Computed values

Compound, Case, Theory, "Distance from the Pb atom to its nearest neighbour, Se (charge +2) [Å]", Displacement of the Pb atom from the lattice site (charge +2) [Å], "Distance from the Pb atom to its nearest neighbour, Se (charge +1) [Å]", Displacement of the Pb atom from the lattice site (charge +1) [Å], "Distance from the Pb atom to its nearest neighbour, Se (charge 0) [Å]", Displacement of the Pb atom from the lattice site (charge 0) [Å]
sphalerite ZnSe, Pb_Zn center, DD-RSH-CAM, 2.62, 0.08, 2.73, 0.06, 2.79, 0.30